First-principles data

polar o-Hf0.5Zr0.5O2 with 6.25% of the cations replaced by Sr and 3.12% of the O sites left vacant as compensation, biaxially strained (0%) (001) film, one Hf15Zr15Sr2O62 special quasi-random supercell, monodomain state, direction 1 the long axis and direction 3 the polar axis, with P measured from fluorite by r²SCAN (remark: not checked against measurements) → elastic tensor component C11 337 GPa, elastic tensor component C22 348 GPa, elastic tensor component C33 356 GPa, elastic tensor component C23 115 GPa, elastic tensor component C13 105 GPa, elastic tensor component C12 130 GPa